SiOCH, modeled as methylated amorphous SiO$_{2}$ with 2.8 Si-CH$_{3}$ and 1.4 OH per nm², reaction O-H* + TiBr4 → O-TiBr3* + HBr at a full inhibitor layer of (dimethylamino)trimethylsilane (bound by SiMe3(NMe2) + H* → SiC3H9* + C2H7N; 0.7 per nm²), 1.45 nm² surface unit cell, gas-phase pressure of 10 Pa
functional: transition-state theory on rev-vdW-DF2//r²SCAN+rVV10
remark: not checked against measurements; one patch of a glass that a learned potential made; the slab may have a lower form; with estimated vibrations
log10 of the net rate per site in s⁻¹, ignoring competing reactions (250 °C): -5.3
log10 of the net rate per site in s⁻¹, ignoring competing reactions (400 °C): -4.1
log10 of the net rate per site in s⁻¹, ignoring competing reactions (550 °C): -3.3